Simulation summary

When VPt2NiSi2 (Pmc21) is calculated with PBE, the average DOS within approximately ±0.4 eV of the Fermi level is 0.648 states/eV per atom, the spin polarisation in the vicinity of the Fermi level is 12.87 % and the maximum local spin moment is 1.443 μB.
When lanthanum aluminate (LaAlO3) (P3m1) is calculated with PBE, the calculated electronic band gap is 0.68 eV. Measurements on LaAlO3 (perovskite, R-3c) find a band gap of 5.6 eV.